Calculated properties

r2SCAN predicts that orthorhombic SrIrGa3 (No. 63) has a lightness (L*) of 81, a CIELAB a* (+ red, − green) of 0.00, a CIELAB yellow-blue coordinate b* of 7 and a CIELAB chroma of 7.